DFT results

Crystal; System; Functional; Remark; Result
precursor complex in the gas-phase ligand metathesis of Ta(CH3)2Cl3 with Al(CH3)3 giving Ta(CH3)3Cl2 and Al(CH3)2Cl; spin-zero state; ωB97X-D3(BJ); -; "Al-Cl distance (bond that the reaction forms) 2.61 Å; Al-Cl Mayer bond order (bond that the reaction forms) 0.25"
the transition state of the gas-phase silylation Al(CH3)2Cl + Si2Cl6 → Al(SiCl3)(CH3)2 + SiCl4; singlet path; ωB97X-D3(BJ); -; "Al-Cl distance (breaking bond) 2.47 Å; Al-Cl Mayer bond order (breaking bond) 0.39; Si-Si distance (breaking bond) 2.69 Å; Si-Si Mayer bond order (breaking bond) 0.56; Al-Si distance (forming bond) 2.72 Å; Al-Si Mayer bond order (forming bond) 0.24"
precursor complex in the gas-phase ligand metathesis of MoH2(O)Cl2 with AlH3 giving MoH3(O)Cl and AlH2Cl; spin-zero state; ωB97X-D3(BJ); -; "Al-Cl distance (bond that the reaction forms) 4.14 Å; Al-Cl Mayer bond order (bond that the reaction forms) 0.00"
transition state of the gas-phase ligand exchange RhCl3 + Al(N(CH3)2)3 → Rh(N(CH3)2)Cl2 + Al(N(CH3)2)2Cl; step 2 of 2 on the singlet surface; ωB97X-D3(BJ); spin-contaminated; "Al-Cl distance (bond that the reaction forms) 2.18 Å; Al-Cl Mayer bond order (bond that the reaction forms) 0.79"
intermediate in the gas-phase exchange of ligands between MoHCl3 and AlH3 to give MoH2Cl2 and AlH2Cl; total spin 1, having the pre-existing bonds as well as the new ones; ωB97X-D3(BJ); -; "Al-Cl distance (bond that the reaction forms) 2.28 Å; Al-Cl Mayer bond order (bond that the reaction forms) 0.61"
intermediate of the gas-phase ligand exchange Mo((CH3)3CN)2Cl2 + AlH3 → MoH((CH3)3CN)2Cl + AlH2Cl; on the singlet surface, new bonds made with the old ones still present; ωB97X-D3(BJ); -; "Al-Cl distance (bond that the reaction forms) 2.21 Å; Al-Cl Mayer bond order (bond that the reaction forms) 0.76"
precursor complex in the gas-phase ligand metathesis of WH3(O)Cl with AlH3 giving WH4(O) and AlH2Cl; spin-zero state; ωB97X-V; -; "Al-Cl distance (bond that the reaction forms) 4.24 Å; Al-Cl Mayer bond order (bond that the reaction forms) 0.00"
the gas-phase ligand exchange IrCl3 + Al(C2H5)3 → Ir(C2H5)Cl2 + Al(C2H5)2Cl; -; ωB97X-D3(BJ); -; "Al-Cl distance (new bond in the second product) 2.11 Å; Al-Cl Mayer bond order (new bond in the second product) 1.14; Hirshfeld charge on the Al in the second product 0.56 e"
gas-phase GeCl2(CH3)2 + Al(CH3)3 ligand-exchange product complex before dissociation into GeCl(CH3)3 and Al(CH3)2Cl; spin-zero state; ωB97X-D3(BJ); -; "Al-Cl distance (bond that the reaction forms) 2.16 Å; Al-Cl Mayer bond order (bond that the reaction forms) 0.97"
gas-phase SnHCl3 + AlH3 ligand-exchange product complex before dissociation into SnH2Cl2 and AlH2Cl; spin-zero state; ωB97X-D3(BJ); -; "Al-Cl distance (bond that the reaction forms) 2.18 Å; Al-Cl Mayer bond order (bond that the reaction forms) 0.87"